Computed values

DFT-LDA run on hcp Ag (P6_3/mmc) finished: density of states N(E) averaged over approximately E_F ± 0.4 eV = 0.281 states/eV per atom
r2SCAN meta-GGA run on β-Ta2N, point defect Cd_{Ta}, 1-in-18 replacement finished: density of states N(E) averaged over approximately E_F ± 0.4 eV = 0.321 states/eV per atom